Computed values

r2SCAN meta-GGA predicts that SrHfSiO<sub>5</sub> (C2/c) has a minimum Si–O interatomic distance of 1.64 Å, a minimum Hf–O interatomic distance of 1.99 Å and a minimum Sr–O interatomic distance of 2.35 Å. r2SCAN meta-GGA predicts that AgBSe<sub>2</sub> (C2/c) has an elastic constant C<sub>46</sub> of 3.5 GPa. r2SCAN meta-GGA gives Y<sub>2</sub>CuGa<sub>3</sub> (Pmm2) an avg. Bader vol. (Y) of 16.1 Å³, an avg. Bader vol. (Cu) of 19.4 Å³ and an avg. Bader vol. (Ga) of 22.4 Å³. r2SCAN meta-GGA predicts that ZrNbSi (I4/mmm) has an elastic constant C<sub>11</sub> of 201 GPa, an elastic constant C<sub>12</sub> of 176 GPa, an elastic constant C<sub>13</sub> of 81.9 GPa, an elastic constant C<sub>33</sub> of 326 GPa, an elastic constant C<sub>44</sub> of 88.4 GPa and an elastic constant C<sub>66</sub> of 140 GPa. r2SCAN meta-GGA gives SrMg<sub>2</sub>N<sub>2</sub> (P-3m1) an electron density-of-states effective mass of 0.51 m_0, an effective DOS N<sub>c</sub> (T = 300 K) of 9.2e+18 cm^-3, an E<sub>CB2</sub> − E<sub>CB1</sub> of 2.13 eV, a hole effective mass m<sub>h</sub>* of 1.3 m_0, a m*<sub>DOS</sub>,h of 3.7 m_0 and a N<sub>v</sub> at 300 K of 1.8e+20 cm^-3. r2SCAN meta-GGA predicts that Y<sub>2</sub>RhGe<sub>2</sub> (P4/mbm) has an Im ε<sub>inter</sub> at ħω = 3 eV of 12 and an Im ε<sub>inter</sub> at ħω = 5 eV of 9.0. r2SCAN meta-GGA predicts that HfPd<sub>4</sub>Pt<sub>3</sub> (Immm) has an Im ε<sub>inter</sub> at ħω = 3 eV of 14 and an Im ε<sub>inter</sub> at ħω = 5 eV of 8.2. r2SCAN+rVV10 gives La5SiBi2 (Pnma) a V/N of 32.6 Å3/atom. r2SCAN meta-GGA gives La<sub>6</sub>Au<sub>2</sub>N (P2<sub>1</sub>/c) a N 2p PDOS per atom integrated over occupied states of 3.9 and an occupied N 2p band centre relative to E<sub>F</sub> of -3.32 eV. r2SCAN meta-GGA predicts that ScFe<sub>10</sub>Si<sub>2</sub> (Immm) has a heat of formation of -0.19 eV atom⁻¹. r2SCAN meta-GGA gives Hf<sub>4</sub>ZnPN<sub>2</sub> (P-6m2) a bulk modulus B of 171 GPa. r2SCAN meta-GGA predicts that Ag<sub>2</sub>AuAsS<sub>4</sub> (I-4) has an effective mass of conduction electrons within the a–b plane of 0.083 m_0 and an electron effective mass along the c axis of 0.12 m_0.